Calculated properties

compound & system & method & remark & result \\
\hline
isolated slab with 8 metal-atom layers built from bulk P21/c Hf0.5Zr0.5O2 in the (-101) orientation & Hf and Zr in alternate planes, at +3% biaxial strain, bare & r2SCAN+rVV10 & not checked against measurements & ⟨dM–O⟩ for surface μ_2-O 2.02 Å; average Bader charge of 2-fold coordinated surface O -1.30 e; ⟨dM–O⟩ for surface μ_3-O 2.12 Å; average Bader charge of 3-fold coordinated surface O -1.31 e \\
isolated slab with 6 metal-atom layers built from bulk P21/c HfO2 in the (100) orientation & 2×1 cell, bare & r2SCAN+rVV10 & not checked against measurements & ⟨dM–O⟩ for surface μ_2-O 1.97 Å; average Bader charge of 2-fold coordinated surface O -1.22 e; ⟨dM–O⟩ for surface μ_4-O 2.23 Å; average Bader charge of 4-fold coordinated surface O -1.38 e \\